Calculations on KNa2PO4 (#114) with r2SCAN, of the electrons alone, at long wavelengths yield a birefringence Δn of 0.005 and a refractive index of 1.516.
Calculations on Ga4Al2P4S3 (Imm2) with r2SCANh, of the electrons alone, at long wavelengths yield a birefringence Δn of 0.120 and a refractive index of 2.573.